DFT results

When KPt₂Ge in I4/mcm, No. 140 is calculated with r²SCAN, the calculated density is 7.70 g/cm^3, the decomposition energy (negative if stable) is 182 meV/atom, the cohesive energy is 4.30 eV atom⁻¹ and the total density of states (TDOS) at E_F is 0.48 per eV per atom.